Calculated properties

SOGGA predicts that In substituting for Sn in La3RhAl3Sn2 [P31m] (1 in 6) (remark: doubtful: it includes the strain energy of another functional's geometry) has an energy of substitution of 0.76 eV.
HSE06+D3(BJ) predicts that Cl substituting for Se (site 3 of 6) in In5Ga3Te2Se6 [P1] (1 in 12) (remark: doubtful: it includes the strain energy of another functional's geometry) has an energy of substitution of 0.99 eV.
DFT (LDA) predicts that As_S (4-fold site) in BiSbOS₂ [Cmme] (1/12 substitution) (remark: doubtful: it includes the strain energy of another functional's geometry) has an energy of substitution of 1.16 eV.
DFT-PBEsol gives In substituting for Ga (site 8 of 8) in Ga2AsSb [P1] (1 in 16) an energy of substitution of 0.31 eV.
WC gives Sn substituting for Si (site 1 of 3) in breyite (CaSiO3) [P-1] (1 in 6) (remark: doubtful: it includes the strain energy of another functional's geometry) an energy of substitution of 5.39 eV.
hybrid DFT (HSE06) gives Ga_Al (7-fold site) in SrCu₂Al₃ [Cmcm] (1/12 substitution) an energy of substitution of -0.10 eV.
rSCAN gives Sn_In (4-fold site) in In₃O₄ [I4₁/amd] (1/12 substitution) (remark: doubtful: it includes the strain energy of another functional's geometry) an energy of substitution of 0.40 eV.
SevenNet-0 (machine-learned potential) gives Al_Ga (5-fold site) in CaPt₄Ga₆ [P-6m2] (1/18 substitution) an energy of substitution of -0.59 eV.
DFT (r2SCAN) gives Al_Zn (site 5 of 5) in Mg₂Zn₅S₆Se [R3m] (1/15 substitution) an energy of substitution of 1.36 eV.
DFT (r2SCAN) gives S_O in AgNCO [R-3] (1/6 substitution) an energy of substitution of 0.72 eV.
r2SCAN+rVV10+SOC gives Sr_Mo in MoP (molybdenum phosphide) [P3m1] (1/18 substitution) (remark: doubtful: it includes the strain energy of another functional's geometry) an energy of substitution of 3.42 eV.
hybrid DFT (HSE06) gives O substituting for F (site 1 of 6) in PdAgF6 [P-1] (1 in 36) (remark: doubtful: it includes the strain energy of another functional's geometry) an energy of substitution of 2.31 eV.
DFT (r2SCAN) predicts that Pt_Zn in stannite-type CZTS (1/4 substitution) has an energy of substitution of 2.43 eV.
DFT (r2SCAN) predicts that Sr_La (8-fold site) in La₃Pd₂Sn₄ [C2/m] (1/12 substitution) has an energy of substitution of 0.44 eV.
r2SCAN+SOC gives Ga substituting for Pb (next to 3 S and 3 Se) in Pb4S2SeTe [R-3m] (1 in 16) (remark: doubtful: this method may have relaxed the cell to another structure than the given one) an energy of substitution of 0.65 eV.
PET-OMat-S (machine-learned potential) predicts that P substituting for S (3-fold site) in TlCuHfS3 [Cmcm] (1 in 18) has an energy of substitution of 1.81 eV.
PET-MAD-S 1.6+D3(BJ) (machine-learned potential) predicts that Mg_Zn (next to 3 S and 1 Te) in Zn₃S₂Te [R3m] (1/12 substitution) has an energy of substitution of -1.34 eV.
hybrid DFT (HSE06) gives S_Te (site 2 of 3) in Cd₂ZnTe₃ [Cc] (1/18 substitution) (remark: doubtful: it includes the strain energy of another functional's geometry) an energy of substitution of -0.25 eV.
hybrid DFT (HSE06) predicts that Ni substituting for Cu in Y2AuCuSi2 [P-6m2] (1 in 4) has an energy of substitution of -0.45 eV.
r2SCAN+rVV10 predicts that Si substituting for Al (site 6 of 6) in CoCu3Al6 [P3m1] (1 in 18) has an energy of substitution of 0.95 eV.
hybrid DFT (HSE06) predicts that Cu_Ge in chalcopyrite magnesium germanium arsenide (1/10 substitution) (remark: doubtful: it includes the strain energy of another functional's geometry) has an energy of substitution of 2.80 eV.
r2SCAN+D3(BJ) predicts that Sb_S (site 6 of 8) in Ta₂WVS₈ [P3m1] (1/24 substitution) has an energy of substitution of 2.83 eV.
PET-OMAD-S (machine-learned potential) gives Si substituting for C in Ti2CO [I41/amd] (1 in 8) an energy of substitution of 3.91 eV.
DFT (r2SCAN) predicts that Ga substituting for Hg (site 1 of 3) in CrHg5O6 [C2/c] (1 in 10) has an energy of substitution of -3.09 eV.
DFT (r2SCAN) gives Cs_Ba in BaPt₄Si₄ [I4/m] (1/4 substitution) an energy of substitution of 1.88 eV.
DFT (r2SCAN) gives Lu substituting for Sc in ScRhCu4 [F-43m] (1 in 4) an energy of substitution of -0.03 eV.
DFT (r2SCAN) predicts that P_Se (site 4 of 4) in PbSnSe₂ [P2/m] (1/16 substitution) (remark: doubtful: it includes the strain energy of another functional's geometry) has an energy of substitution of 0.97 eV.
DFT (r2SCAN) predicts that Ti_Ga in Ga₂Se₂Te [I4₁md] (1/16 substitution) has an energy of substitution of -0.38 eV.
DFT-PBEsol predicts that Pd substituting for Cu in Cu2GeTe3 [Cm] (1 in 10) has an energy of substitution of -0.07 eV.
hybrid DFT (HSE06) gives P substituting for S (4-fold site) in Ba2Cu3VS6 [C2/c] (1 in 12) (remark: doubtful: it includes the strain energy of another functional's geometry) an energy of substitution of 1.69 eV.
r2SCAN+SOC gives Y_Sc (site 3 of 3) in Sc₅ZrRu₆ [C2/m] (1/10 substitution) (remark: doubtful: it includes the strain energy of another functional's geometry) an energy of substitution of 0.73 eV.
TM predicts that Br_S (site 1 of 5) in ordered Pb₂SnS₂.₅Se₀.₅ [Pm] (1/20 substitution) (remark: doubtful: it includes the strain energy of another functional's geometry) has an energy of substitution of 0.08 eV.